Simulation summary

Within r²SCAN, against HSE06's band edges, Pd at an interstitial site in tetragonal ordered Mg$_{0.5}$Zn$_{0.5}$S [#115] is found to have a donor CTL below the CB minimum of 2.84 eV and a deepest defect level measured from the nearest band edge of 0.96 eV.
Within G0W0 from r²SCAN, anti-K2NiF4-type Ca$_{4}$Sb$_{2}$O (start: r²SCAN) is found to have a min. E$_{g}$^dir (G0W0, r2SCAN start) of 2.37 eV and an energy of the minimum direct gap above E$_{g}$ in r²SCAN-based G₀W₀ of 0.24 eV.